Simulation summary

With r2SCAN+rVV10, we obtain for the reaction H2O(g) → OH* + H* (dissociative adsorption; OH goes to the Ga atom and H to the N atom) at two top atoms that face each other across a trough (bare Ga and bare N) on GaN(10-10) clean surface (in-plane supercell area 1.32 nm²) (remark: not checked against measurements) a reaction energy ΔE, separated reactants → product of -2.14 eV.